Relaxed structures from a DFT study of these cases:
- tricarbonyl(1,3-cyclohexadiene)ruthenium adsorbed on a full inhibitor layer of acetylacetone (enol) (bound by Hacac → C5H7O2* + ½ H2; 2.7 per nm²) on bare Cu(111)
- the reaction Ru(chd)(CO)3 → Ru(CO)3* + chd* (Ru(chd)(CO)3 = tricarbonyl(1,3-cyclohexadiene)ruthenium) at a full inhibitor layer of acetylacetone (enol) (bound by Hacac → C5H7O2* + ½ H2; 2.7 per nm²) on bare Cu(111)
- the reaction Ru(chd)(CO)3 → Ru(chd)(CO)2* + CO* (Ru(chd)(CO)3 = tricarbonyl(1,3-cyclohexadiene)ruthenium) at a full inhibitor layer of acetylacetone (enol) (bound by Hacac → C5H7O2* + ½ H2; 2.7 per nm²) on bare Cu(111)
- the reaction [C5H7O2]* + Ru(chd)(CO)3 → [C5H7O2]Ru(chd)(CO)2* + CO (Ru(chd)(CO)3 = tricarbonyl(1,3-cyclohexadiene)ruthenium) at a full inhibitor layer of acetylacetone (enol) (bound by Hacac → C5H7O2* + ½ H2; 2.7 per nm²) on bare Cu(111)
- tricarbonyl(1,3-cyclohexadiene)ruthenium adsorbed on a full inhibitor layer of acetylacetone (enol) (bound by Hacac → C5H7O2* + ½ H2; 2.7 per nm²), less one molecule per cell, on bare Cu(111)
- the reaction Ru(chd)(CO)3 → Ru(chd)(CO)2* + CO* (Ru(chd)(CO)3 = tricarbonyl(1,3-cyclohexadiene)ruthenium) at a full inhibitor layer of acetylacetone (enol) (bound by Hacac → C5H7O2* + ½ H2; 2.7 per nm²), less one molecule per cell, on bare Cu(111)
- the reaction Ru(chd)(CO)3 → Ru(CO)3* + chd* (Ru(chd)(CO)3 = tricarbonyl(1,3-cyclohexadiene)ruthenium) at a full inhibitor layer of acetylacetone (enol) (bound by Hacac → C5H7O2* + ½ H2; 2.7 per nm²), less one molecule per cell, on bare Cu(111)
- the reaction [C5H7O2]* + Ru(chd)(CO)3 → [C5H7O2]Ru(chd)(CO)2* + CO (Ru(chd)(CO)3 = tricarbonyl(1,3-cyclohexadiene)ruthenium) at a full inhibitor layer of acetylacetone (enol) (bound by Hacac → C5H7O2* + ½ H2; 2.7 per nm²), less one molecule per cell, on bare Cu(111)

They can include metastable forms and reference structures, such as a clean host or a free molecule. Learned potentials proposed many of the starting structures, and made any amorphous part.

A slab (C20Cu108H28O8), relaxed in r2SCAN+rVV10 with the first 54 atoms held:
164
Lattice="13.0813 0 0 -6.5407 11.3288 0 0 0 25" pbc="T T F"
Cu 2.907 0 6
Cu 7.267 0 6
Cu 11.628 0 6
Cu 0.727 1.259 6
Cu 5.087 1.259 6
Cu 9.448 1.259 6
Cu -1.454 2.518 6
Cu 2.907 2.518 6
Cu 7.267 2.518 6
Cu 0.727 3.776 6
Cu 5.087 3.776 6
Cu 9.448 3.776 6
Cu -1.454 5.035 6
Cu 2.907 5.035 6
Cu 7.267 5.035 6
Cu -3.634 6.294 6
Cu 0.727 6.294 6
Cu 5.087 6.294 6
Cu -1.454 7.553 6
Cu 2.907 7.553 6
Cu 7.267 7.553 6
Cu -3.634 8.811 6
Cu 0.727 8.811 6
Cu 5.087 8.811 6
Cu -5.814 10.07 6
Cu -1.453 10.07 6
Cu 2.907 10.07 6
Cu 1.454 0 8.056
Cu 5.814 0 8.056
Cu 10.174 0 8.056
Cu -0.727 1.259 8.056
Cu 3.634 1.259 8.056
Cu 7.994 1.259 8.056
Cu 1.454 2.518 8.056
Cu 5.814 2.518 8.056
Cu 10.174 2.518 8.056
Cu -0.727 3.776 8.056
Cu 3.634 3.776 8.056
Cu 7.994 3.776 8.056
Cu -2.907 5.035 8.056
Cu 1.454 5.035 8.056
Cu 5.814 5.035 8.056
Cu -0.727 6.294 8.056
Cu 3.634 6.294 8.056
Cu 7.994 6.294 8.056
Cu -2.907 7.553 8.056
Cu 1.454 7.553 8.056
Cu 5.814 7.553 8.056
Cu -5.087 8.811 8.056
Cu -0.727 8.811 8.056
Cu 3.634 8.811 8.056
Cu -2.907 10.07 8.056
Cu 1.454 10.07 8.056
Cu 5.814 10.07 8.056
Cu 6.531 1.244 10.07
Cu 10.894 1.232 10.1
Cu -0.004 2.486 10.091
Cu 4.335 2.501 10.116
Cu 8.711 2.503 10.077
Cu 2.172 3.748 10.087
Cu 6.546 3.777 10.106
Cu 10.884 3.765 10.062
Cu -0.002 5.037 10.083
Cu 4.358 5.016 10.078
Cu -2.203 6.291 10.128
Cu 2.171 6.295 10.12
Cu 6.55 6.278 10.13
Cu -0.002 7.539 10.095
Cu 4.33 7.533 10.095
Cu 8.716 7.532 10.14
Cu -2.187 8.79 10.114
Cu 2.183 8.783 10.123
Cu 6.538 8.792 10.079
Cu -4.362 10.059 10.1
Cu 0.01 10.052 10.079
Cu 4.361 10.076 10.099
Cu -2.201 11.322 10.088
Cu 2.174 11.316 10.08
Cu 6.534 11.322 10.137
Cu 2.164 1.239 10.166
Cu 8.705 5.035 10.151
Cu 7.269 -0.001 12.126
Cu 9.418 1.236 12.127
Cu 5.122 1.26 12.109
Cu 7.271 2.471 12.094
Cu 11.578 2.517 12.077
Cu 9.443 3.706 12.11
Cu 0.692 3.778 12.076
Cu 5.081 3.754 12.12
Cu -1.459 4.97 12.079
Cu 2.915 5.005 12.083
Cu 0.73 6.217 12.144
Cu 5.053 6.269 12.083
Cu -1.458 7.535 12.143
Cu 7.201 7.506 12.148
Cu -3.562 8.79 12.137
Cu 5.034 8.791 12.069
Cu 0.745 8.852 12.125
Cu -1.412 10.082 12.069
Cu 2.887 10.076 12.129
Cu 7.24 10.053 12.076
Cu 0.691 1.248 12.198
Cu 2.949 2.538 12.204
Cu 7.25 4.999 12.234
Cu 9.463 6.234 12.243
Cu 2.897 7.547 12.247
Cu -3.599 11.3 12.163
Cu 5.016 11.295 12.204
O 7.971 8.804 13.599
O 0.008 7.548 13.666
O 1.698 2.222 13.84
O 12.684 0.418 13.897
O -3.355 10.994 14.11
O 6.862 4.84 14.19
O 9.443 6.192 14.24
O 2.82 7.054 14.204
H -1.248 5.145 14.687
H 6.332 2.293 14.818
C 0.039 7.956 14.899
H 5.769 8.145 14.864
C 7.731 8.927 14.874
H -1.249 9.619 14.863
C 12.409 0.997 15.005
C 1.219 2.618 14.957
C 7.469 4.077 15.009
H 1.495 4.708 15.028
C 9.723 5.198 14.986
H 10.3 0.887 15.054
H -2.087 8.088 15.063
H 7.017 6.96 15.192
C -3.781 10.834 15.281
H 2.938 3.795 15.427
C 8.822 4.187 15.367
C 2.415 7.295 15.37
C 6.71 7.987 15.41
C -1.197 8.646 15.37
C -1.955 5.135 15.528
C 0.109 2.016 15.565
C 6.64 2.979 15.618
C 1.856 3.825 15.572
C 11.144 0.562 15.676
C 1.135 7.787 15.728
C -4.733 9.866 15.682
H 4.563 10.799 15.707
H 3.572 1.371 15.911
H 5.724 3.411 16.03
H 9.201 3.439 16.051
H -1.773 4.248 16.131
H -1.751 6.028 16.122
H 4.173 6.369 16.157
C 3.372 0.389 16.338
H 7.166 2.417 16.389
H -1.203 8.808 16.448
H -0.212 2.421 16.515
C 3.404 7.066 16.488
H 6.54 8.115 16.478
H 1.61 3.941 16.627
H -2.204 11.291 16.634
H 11.033 0.972 16.679
H 3.893 8.014 16.732
H -5.013 9.861 16.727
H 1.001 8.066 16.766
H 2.747 0.478 17.226
H 2.919 6.702 17.394

A slab (C24Cu108H29O9Ru), relaxed in r2SCAN+rVV10 with the first 54 atoms held:
171
Lattice="13.0813 0 0 -6.5407 11.3288 0 0 0 27.5" pbc="T T F"
Cu 2.907 0 6
Cu 7.267 0 6
Cu 11.628 0 6
Cu 0.727 1.259 6
Cu 5.087 1.259 6
Cu 9.448 1.259 6
Cu -1.454 2.518 6
Cu 2.907 2.518 6
Cu 7.267 2.518 6
Cu 0.727 3.776 6
Cu 5.087 3.776 6
Cu 9.448 3.776 6
Cu -1.454 5.035 6
Cu 2.907 5.035 6
Cu 7.267 5.035 6
Cu -3.634 6.294 6
Cu 0.727 6.294 6
Cu 5.087 6.294 6
Cu -1.454 7.553 6
Cu 2.907 7.553 6
Cu 7.267 7.553 6
Cu -3.634 8.811 6
Cu 0.727 8.811 6
Cu 5.087 8.811 6
Cu -5.814 10.07 6
Cu -1.453 10.07 6
Cu 2.907 10.07 6
Cu 1.454 0 8.055
Cu 5.814 0 8.055
Cu 10.174 0 8.055
Cu -0.727 1.259 8.055
Cu 3.634 1.259 8.055
Cu 7.994 1.259 8.055
Cu 1.454 2.518 8.055
Cu 5.814 2.518 8.055
Cu 10.174 2.518 8.055
Cu -0.727 3.776 8.055
Cu 3.634 3.776 8.055
Cu 7.994 3.776 8.055
Cu -2.907 5.035 8.055
Cu 1.454 5.035 8.055
Cu 5.814 5.035 8.055
Cu -0.727 6.294 8.055
Cu 3.634 6.294 8.055
Cu 7.994 6.294 8.055
Cu -2.907 7.553 8.055
Cu 1.454 7.553 8.055
Cu 5.814 7.553 8.055
Cu -5.087 8.811 8.055
Cu -0.727 8.811 8.055
Cu 3.634 8.811 8.055
Cu -2.907 10.07 8.055
Cu 1.454 10.07 8.055
Cu 5.814 10.07 8.055
Cu 6.532 1.23 10.089
Cu 2.16 1.269 10.086
Cu 10.897 1.257 10.11
Cu -0.023 2.505 10.119
Cu 4.33 2.524 10.11
Cu 8.71 2.51 10.09
Cu 2.179 3.783 10.139
Cu 6.517 3.76 10.093
Cu 10.897 3.758 10.146
Cu -0.012 5.017 10.111
Cu 4.346 5.034 10.126
Cu 8.719 5.019 10.08
Cu -2.191 6.281 10.096
Cu 2.193 6.276 10.091
Cu 6.536 6.272 10.101
Cu -0.013 7.535 10.077
Cu 4.36 7.523 10.098
Cu -4.348 7.555 10.112
Cu 2.194 8.788 10.094
Cu 6.523 8.793 10.071
Cu -4.366 10.046 10.089
Cu 4.341 10.048 10.089
Cu -0.024 10.066 10.118
Cu -2.182 11.303 10.1
Cu 2.152 11.295 10.116
Cu 6.534 11.327 10.086
Cu -2.179 8.802 10.155
Cu 0.751 8.769 12.048
Cu 2.885 0 12.055
Cu 0.672 1.158 12.121
Cu 9.4 1.223 12.099
Cu 5.049 1.283 12.091
Cu 7.216 2.479 12.11
Cu 9.394 3.687 12.125
Cu 0.687 3.81 12.117
Cu -1.466 4.995 12.144
Cu 7.234 4.97 12.093
Cu 0.775 6.296 12.083
Cu 9.42 6.325 12.087
Cu -1.406 7.533 12.136
Cu 7.269 7.575 12.084
Cu 5.082 8.791 12.111
Cu 7.235 10.049 12.101
Cu 5.058 11.276 12.103
Cu 7.253 0.008 12.2
Cu 2.921 2.507 12.172
Cu 11.591 2.457 12.233
Cu 5.06 3.778 12.183
Cu 5.155 6.294 12.189
Cu 2.92 7.553 12.161
Cu -3.684 8.827 12.205
Cu -1.464 10.072 12.212
Cu 2.911 10.05 12.163
Cu 2.909 5.052 12.264
O 1.304 2.43 13.614
O 9.034 5.052 13.646
O -1.528 6.275 13.812
O -2.664 9.143 13.948
O -0.273 10.542 13.943
O 11.483 2.581 14.227
C 5.767 6.846 14.22
H 1.912 10.037 14.319
Ru 3.901 6.311 14.427
C 2.141 5.49 14.486
H 10.492 0.035 14.633
O 6.867 7.026 14.602
H 5.724 9.24 14.745
C 2.808 9.584 14.739
C 1.334 2.174 14.89
C 9.151 5.014 14.931
O 1.156 5.057 14.932
H -4.946 10.141 14.946
C 3.923 10.321 14.937
H 3.188 1.169 14.963
H 6.495 1.669 15.025
C -1.859 6.384 15.041
C -2.875 9.769 15.041
C -0.716 11.008 15.053
H 3.294 2.897 15.165
H 1.671 7.828 15.242
C 2.676 8.227 15.242
H 8.315 3.138 15.349
H 7.14 4.433 15.261
H -0.585 8.059 15.312
C 2.702 2.023 15.446
C -1.14 2.265 15.356
C 8.135 4.18 15.63
C -2.945 5.709 15.621
C -4.243 9.649 15.634
C 5.127 9.69 15.551
C -1.915 10.595 15.644
H 7.677 0.539 15.676
C 6.613 0.79 15.671
C 0.215 2.033 15.689
C 4.507 5.082 15.685
H -4.543 8.6 15.677
C -0.985 7.237 15.906
H 5.775 10.446 16.003
H 9.981 1.841 16.106
C 3.615 7.718 16.16
H -0.148 6.631 16.263
H 2.721 1.893 16.527
C 10.946 2.175 16.487
O 4.856 4.397 16.547
C 4.755 8.616 16.584
H -4.323 10.113 16.616
H -2.182 11.058 16.584
H 6.278 1.044 16.675
H 0.411 1.803 16.729
H 8.173 4.271 16.714
H -3.029 5.746 16.7
H -1.52 7.633 16.769
H 5.644 8.036 16.845
H 10.807 3.174 16.911
H 3.236 7.071 16.946
H 11.281 1.508 17.281
H 4.43 9.115 17.509

A slab (C24Cu108H29O9Ru), relaxed in r2SCAN+rVV10 with the first 54 atoms held:
171
Lattice="13.0813 0 0 -6.5407 11.3288 0 0 0 27.5" pbc="T T F"
Cu 2.907 0 6
Cu 7.267 0 6
Cu 11.628 0 6
Cu 0.727 1.259 6
Cu 5.087 1.259 6
Cu 9.448 1.259 6
Cu -1.454 2.518 6
Cu 2.907 2.518 6
Cu 7.267 2.518 6
Cu 0.727 3.776 6
Cu 5.087 3.776 6
Cu 9.448 3.776 6
Cu -1.454 5.035 6
Cu 2.907 5.035 6
Cu 7.267 5.035 6
Cu -3.634 6.294 6
Cu 0.727 6.294 6
Cu 5.087 6.294 6
Cu -1.454 7.553 6
Cu 2.907 7.553 6
Cu 7.267 7.553 6
Cu -3.634 8.811 6
Cu 0.727 8.811 6
Cu 5.087 8.811 6
Cu -5.814 10.07 6
Cu -1.453 10.07 6
Cu 2.907 10.07 6
Cu 1.454 0 8.055
Cu 5.814 0 8.055
Cu 10.174 0 8.055
Cu -0.727 1.259 8.055
Cu 3.634 1.259 8.055
Cu 7.994 1.259 8.055
Cu 1.454 2.518 8.055
Cu 5.814 2.518 8.055
Cu 10.174 2.518 8.055
Cu -0.727 3.776 8.055
Cu 3.634 3.776 8.055
Cu 7.994 3.776 8.055
Cu -2.907 5.035 8.055
Cu 1.454 5.035 8.055
Cu 5.814 5.035 8.055
Cu -0.727 6.294 8.055
Cu 3.634 6.294 8.055
Cu 7.994 6.294 8.055
Cu -2.907 7.553 8.055
Cu 1.454 7.553 8.055
Cu 5.814 7.553 8.055
Cu -5.087 8.811 8.055
Cu -0.727 8.811 8.055
Cu 3.634 8.811 8.055
Cu -2.907 10.07 8.055
Cu 1.454 10.07 8.055
Cu 5.814 10.07 8.055
Cu -0.006 0.018 10.128
Cu 6.547 1.231 10.096
Cu 10.886 1.241 10.085
Cu 2.163 1.25 10.136
Cu -0.008 2.483 10.106
Cu 4.351 2.524 10.11
Cu 8.715 2.524 10.102
Cu 2.183 3.766 10.101
Cu 6.504 3.753 10.095
Cu 10.886 3.761 10.124
Cu -0.025 5.025 10.087
Cu 4.35 5.023 10.132
Cu 8.712 5.02 10.085
Cu -2.186 6.29 10.108
Cu 2.189 6.267 10.093
Cu 6.525 6.282 10.075
Cu -0.021 7.543 10.091
Cu 4.359 7.527 10.091
Cu -4.352 7.552 10.108
Cu 2.192 8.77 10.089
Cu 6.523 8.799 10.07
Cu -4.363 10.059 10.085
Cu -0.013 10.062 10.132
Cu 4.36 10.071 10.094
Cu -2.178 11.306 10.099
Cu 2.153 11.304 10.103
Cu -2.173 8.804 10.164
Cu 9.402 1.24 12.094
Cu 5.089 1.3 12.073
Cu 7.239 2.511 12.126
Cu 11.588 2.511 12.109
Cu 0.704 3.762 12.057
Cu -1.412 5 12.14
Cu 7.226 5.003 12.066
Cu 0.737 6.278 12.071
Cu 9.388 6.3 12.098
Cu 7.254 7.555 12.082
Cu 0.79 8.757 12.078
Cu 5.073 8.804 12.108
Cu 2.899 10.026 12.107
Cu 7.235 10.037 12.07
Cu -3.623 11.318 12.09
Cu 7.308 0.011 12.219
Cu 2.932 2.515 12.153
Cu 9.376 3.719 12.179
Cu 2.845 5.006 12.209
Cu 5.124 6.327 12.152
Cu -1.445 7.508 12.185
Cu 2.936 7.507 12.181
Cu -3.701 8.766 12.167
Cu -1.411 10.059 12.197
Cu 5.021 11.249 12.153
Cu 0.77 1.234 12.262
Cu 5.069 3.8 12.272
O -2.917 5.071 13.642
O 12.142 1.203 13.663
O -2.923 9.846 13.725
O -0.269 10.626 13.884
O 1.787 1.543 14.105
O -0.984 7.269 14.127
C 2.34 4.814 14.268
Ru 4.185 5.491 14.388
C 5.817 6.506 14.366
O 6.785 7.096 14.649
O 1.292 4.568 14.736
H 7.902 4.62 14.759
H 3.515 9.306 14.842
H 9.981 1.696 14.932
C 9.898 5.326 14.893
C 12.057 1.274 14.954
H 2.152 7.276 15.002
C -2.91 10.02 14.999
C 5.004 3.97 15.123
C -0.563 10.856 15.103
H -5.021 10.099 15.23
C 1.412 1.633 15.309
C -1.314 6.965 15.301
H 10.378 0.056 15.39
H 7.389 1.06 15.442
C 10.686 1.098 15.519
C 8.739 4.575 15.463
C 3.133 7.257 15.466
C 3.829 8.534 15.542
H 8.996 3.517 15.563
H -4.299 8.553 15.625
O 5.542 3.125 15.703
C -2.437 6.182 15.68
C -4.159 9.634 15.72
C -1.807 10.543 15.676
C 0.078 1.483 15.76
C 7.063 0.137 15.932
H 1.382 10.789 15.95
H 3.43 1.562 16
H 0.163 8.308 16.078
C 2.465 1.936 16.334
H 2.547 3.022 16.436
H 8.425 4.96 16.432
C 3.461 6.224 16.376
C -0.413 7.446 16.407
C 4.822 8.764 16.414
H 5.322 9.729 16.425
H 10.625 1.359 16.574
H 2.667 5.531 16.637
H -2.69 6.194 16.733
H 0.287 6.639 16.652
H -1.915 10.715 16.739
H -0.093 1.557 16.826
H -4.138 9.907 16.775
H 6.747 0.359 16.949
H 6.288 7.317 16.896
H 2.212 1.526 17.312
H -0.971 7.688 17.312
C 5.352 7.696 17.321
C 4.37 6.537 17.543
H 4.909 5.646 17.873
H 5.628 8.127 18.289
H 3.697 6.806 18.371

A slab (C24Cu108H29O9Ru), relaxed in r2SCAN+rVV10 with the first 54 atoms held:
171
Lattice="13.0813 0 0 -6.5407 11.3288 0 0 0 27.5" pbc="T T F"
Cu 2.907 0 6
Cu 7.267 0 6
Cu 11.628 0 6
Cu 0.727 1.259 6
Cu 5.087 1.259 6
Cu 9.448 1.259 6
Cu -1.454 2.518 6
Cu 2.907 2.518 6
Cu 7.267 2.518 6
Cu 0.727 3.776 6
Cu 5.087 3.776 6
Cu 9.448 3.776 6
Cu -1.454 5.035 6
Cu 2.907 5.035 6
Cu 7.267 5.035 6
Cu -3.634 6.294 6
Cu 0.727 6.294 6
Cu 5.087 6.294 6
Cu -1.454 7.553 6
Cu 2.907 7.553 6
Cu 7.267 7.553 6
Cu -3.634 8.811 6
Cu 0.727 8.811 6
Cu 5.087 8.811 6
Cu -5.814 10.07 6
Cu -1.453 10.07 6
Cu 2.907 10.07 6
Cu 1.454 0 8.055
Cu 5.814 0 8.055
Cu 10.174 0 8.055
Cu -0.727 1.259 8.055
Cu 3.634 1.259 8.055
Cu 7.994 1.259 8.055
Cu 1.454 2.518 8.055
Cu 5.814 2.518 8.055
Cu 10.174 2.518 8.055
Cu -0.727 3.776 8.055
Cu 3.634 3.776 8.055
Cu 7.994 3.776 8.055
Cu -2.907 5.035 8.055
Cu 1.454 5.035 8.055
Cu 5.814 5.035 8.055
Cu -0.727 6.294 8.055
Cu 3.634 6.294 8.055
Cu 7.994 6.294 8.055
Cu -2.907 7.553 8.055
Cu 1.454 7.553 8.055
Cu 5.814 7.553 8.055
Cu -5.087 8.811 8.055
Cu -0.727 8.811 8.055
Cu 3.634 8.811 8.055
Cu -2.907 10.07 8.055
Cu 1.454 10.07 8.055
Cu 5.814 10.07 8.055
Cu 13.078 -0.001 10.1
Cu 6.54 1.235 10.1
Cu 2.162 1.27 10.094
Cu 10.906 1.266 10.124
Cu -0.018 2.516 10.132
Cu 4.328 2.48 10.058
Cu 8.712 2.522 10.101
Cu 2.191 3.778 10.142
Cu 6.54 3.761 10.068
Cu -0.01 5.022 10.143
Cu 4.354 5.026 10.085
Cu 8.7 5.018 10.105
Cu -2.194 6.269 10.102
Cu 2.182 6.258 10.143
Cu 6.547 6.28 10.072
Cu -0.008 7.528 10.086
Cu 8.72 7.548 10.125
Cu 4.354 7.559 10.052
Cu -2.183 8.794 10.143
Cu 2.185 8.797 10.087
Cu 6.528 8.796 10.078
Cu -4.368 10.042 10.089
Cu -0.023 10.061 10.121
Cu 4.35 10.073 10.079
Cu -2.183 11.291 10.098
Cu 2.157 11.304 10.109
Cu 10.897 3.764 10.162
Cu 5.079 3.645 12.016
Cu 5.087 6.394 12.045
Cu 0.697 1.168 12.133
Cu 5.064 1.22 12.088
Cu 9.411 1.243 12.093
Cu 7.224 2.49 12.144
Cu 0.738 3.815 12.134
Cu 9.358 6.318 12.104
Cu -1.44 7.534 12.101
Cu 2.939 7.561 12.126
Cu 7.232 7.557 12.132
Cu 0.775 8.776 12.059
Cu 5.095 8.826 12.099
Cu 7.245 10.044 12.119
Cu 2.932 10.054 12.135
Cu -3.653 11.306 12.059
Cu 5.074 11.299 12.128
Cu 7.273 0.007 12.2
Cu 2.953 2.487 12.185
Cu 9.331 3.702 12.156
Cu -1.431 5.002 12.17
Cu 7.145 5.019 12.179
Cu 0.813 6.298 12.186
Cu -3.699 8.802 12.211
Cu -1.451 10.059 12.208
Cu 11.613 2.47 12.261
Cu 3.004 5.051 12.319
O 1.398 2.478 13.621
O 10.002 5.008 13.576
O -0.736 6.39 13.773
O -2.486 9.101 13.866
O -0.047 10.407 13.936
Ru 5.052 4.968 14.1
H 2.336 10.334 14.182
O -1.477 2.67 14.281
H 10.906 0.358 14.469
C 3.223 5.128 14.567
C 3.209 9.926 14.697
H 3.114 0.874 14.794
C 1.449 2.162 14.885
C 9.953 5.133 14.866
C 6.021 6.329 14.93
H 2.359 7.918 14.926
C 4.312 10.683 14.881
C -1.059 6.493 15.013
H 6.064 9.495 15.014
C -2.637 9.61 15.035
H 7.894 4.808 15.089
H -4.722 9.911 15.062
C -0.421 10.746 15.115
H 3.512 2.529 15.164
O 2.254 5.191 15.223
H 7.498 1.024 15.293
H 8.864 3.379 15.278
C 3.106 8.608 15.299
C 2.783 1.743 15.375
C -1 2.391 15.414
C 5.591 3.743 15.402
H 0.179 8.168 15.365
C 8.825 4.442 15.529
O 6.65 7.087 15.544
C -2.197 5.889 15.565
C 0.357 2.159 15.728
H -4.231 8.341 15.655
C -3.969 9.4 15.676
C 5.45 10.122 15.679
C -1.649 10.366 15.673
C 7.073 0.238 15.924
C -0.138 7.267 15.891
H 6.102 10.918 16.043
H 0.754 6.666 16.082
H 10.17 1.85 16.23
H 1.361 10.929 16.249
O 5.923 3.083 16.295
C 3.9 8.283 16.329
H 2.793 1.497 16.436
C 11.112 2.28 16.567
H 8.803 4.576 16.608
H -2.347 5.999 16.631
H -4.016 9.782 16.695
H -1.87 10.729 16.668
H 6.602 0.684 16.796
H 0.567 1.905 16.759
H 3.797 7.321 16.82
H -0.601 7.536 16.839
C 4.924 9.261 16.827
H 10.905 3.282 16.954
H 5.75 8.738 17.311
H 11.517 1.681 17.382
H 4.462 9.902 17.595

A slab (C24Cu108H29O9Ru), relaxed in r2SCAN+rVV10 with the first 54 atoms held:
171
Lattice="13.0813 0 0 -6.5407 11.3288 0 0 0 27.5" pbc="T T F"
Cu 2.907 0 6
Cu 7.267 0 6
Cu 11.628 0 6
Cu 0.727 1.259 6
Cu 5.087 1.259 6
Cu 9.448 1.259 6
Cu -1.454 2.518 6
Cu 2.907 2.518 6
Cu 7.267 2.518 6
Cu 0.727 3.776 6
Cu 5.087 3.776 6
Cu 9.448 3.776 6
Cu -1.454 5.035 6
Cu 2.907 5.035 6
Cu 7.267 5.035 6
Cu -3.634 6.294 6
Cu 0.727 6.294 6
Cu 5.087 6.294 6
Cu -1.454 7.553 6
Cu 2.907 7.553 6
Cu 7.267 7.553 6
Cu -3.634 8.811 6
Cu 0.727 8.811 6
Cu 5.087 8.811 6
Cu -5.814 10.07 6
Cu -1.453 10.07 6
Cu 2.907 10.07 6
Cu 1.454 0 8.055
Cu 5.814 0 8.055
Cu 10.174 0 8.055
Cu -0.727 1.259 8.055
Cu 3.634 1.259 8.055
Cu 7.994 1.259 8.055
Cu 1.454 2.518 8.055
Cu 5.814 2.518 8.055
Cu 10.174 2.518 8.055
Cu -0.727 3.776 8.055
Cu 3.634 3.776 8.055
Cu 7.994 3.776 8.055
Cu -2.907 5.035 8.055
Cu 1.454 5.035 8.055
Cu 5.814 5.035 8.055
Cu -0.727 6.294 8.055
Cu 3.634 6.294 8.055
Cu 7.994 6.294 8.055
Cu -2.907 7.553 8.055
Cu 1.454 7.553 8.055
Cu 5.814 7.553 8.055
Cu -5.087 8.811 8.055
Cu -0.727 8.811 8.055
Cu 3.634 8.811 8.055
Cu -2.907 10.07 8.055
Cu 1.454 10.07 8.055
Cu 5.814 10.07 8.055
Cu 0.003 0 10.093
Cu 6.54 1.231 10.103
Cu 2.164 1.272 10.096
Cu 10.903 1.267 10.111
Cu -0.019 2.516 10.13
Cu 4.329 2.484 10.065
Cu 8.713 2.517 10.107
Cu 2.191 3.78 10.144
Cu 6.539 3.761 10.074
Cu -0.009 5.024 10.143
Cu 4.356 5.025 10.086
Cu 8.699 5.017 10.108
Cu -2.195 6.268 10.099
Cu 2.185 6.262 10.149
Cu 6.549 6.28 10.07
Cu -0.007 7.531 10.088
Cu 8.721 7.549 10.129
Cu 4.352 7.56 10.051
Cu -2.186 8.796 10.142
Cu 2.181 8.793 10.085
Cu 6.527 8.795 10.08
Cu -4.37 10.042 10.093
Cu -0.022 10.059 10.123
Cu 4.352 10.07 10.07
Cu -2.184 11.292 10.096
Cu 2.153 11.308 10.104
Cu 10.895 3.763 10.158
Cu 5.078 3.65 12.036
Cu 5.088 6.403 12.035
Cu 0.697 1.165 12.132
Cu 5.063 1.221 12.086
Cu 9.42 1.226 12.107
Cu 7.224 2.487 12.14
Cu 0.736 3.812 12.133
Cu 9.359 6.317 12.108
Cu -1.446 7.535 12.093
Cu 2.942 7.574 12.146
Cu 7.233 7.56 12.132
Cu 0.784 8.778 12.071
Cu 5.087 8.837 12.111
Cu 7.242 10.044 12.125
Cu 2.931 10.058 12.112
Cu -3.653 11.306 12.061
Cu 5.075 11.295 12.101
Cu 7.294 0 12.21
Cu 2.948 2.486 12.196
Cu 11.609 2.458 12.242
Cu 9.327 3.696 12.157
Cu -1.443 4.988 12.164
Cu 7.14 5.022 12.185
Cu 0.814 6.301 12.184
Cu -3.695 8.804 12.224
Cu -1.455 10.055 12.202
Cu 3.003 5.055 12.316
O 1.365 2.472 13.627
O 9.974 4.992 13.59
O -0.763 6.353 13.724
O -2.491 9.137 13.902
O -0.052 10.409 13.883
Ru 5.04 5.017 14.109
O 11.538 2.561 14.243
H 3.615 10.858 14.477
C 3.202 5.172 14.552
H 3.142 0.981 14.845
C 1.398 2.164 14.896
C 9.954 5.112 14.88
C 6.063 6.372 14.894
H 5.905 9.398 14.95
H 7.218 1.326 15.035
C -1.066 6.486 14.97
C -2.623 9.696 15.048
C -0.417 10.852 15.034
H 7.9 4.763 15.142
H -4.713 9.998 15.113
H 3.425 2.652 15.243
O 2.223 5.214 15.192
H 0.045 8.247 15.245
H 2.04 9.145 15.217
C 3.922 10.093 15.19
H 8.898 3.349 15.33
C 2.74 1.822 15.423
C -1.077 2.257 15.372
C 5.52 3.846 15.483
O 6.73 7.12 15.477
C 8.844 4.414 15.569
C -2.181 5.873 15.557
C 3.051 9.159 15.609
C 5.35 10.047 15.645
C -1.626 10.488 15.636
H 5.825 11.027 15.569
C 7.058 0.472 15.706
C 0.287 2.097 15.711
C -3.941 9.513 15.727
C -0.144 7.319 15.787
H -4.202 8.453 15.754
H 1.487 11.314 15.84
H 0.808 6.794 15.88
H 10.101 1.591 16.097
O 5.807 3.225 16.417
H 2.732 1.567 16.481
C 11.015 2.037 16.489
H 8.841 4.559 16.647
H -2.306 5.993 16.625
C 3.451 8.155 16.582
H -1.839 10.913 16.608
H 6.685 0.833 16.66
H 0.484 1.83 16.741
H -3.962 9.936 16.73
H 2.805 7.304 16.757
H -0.542 7.541 16.775
H 10.759 3.002 16.934
C 5.469 9.496 17.065
H 11.423 1.402 17.274
C 4.584 8.303 17.28
H 6.51 9.24 17.278
H 5.188 10.272 17.796
H 4.86 7.58 18.041
